Q: What does r2SCAN give for RbPt2 (Cmmm)?
A: The enthalpy of formation is -0.3 eV atom⁻¹.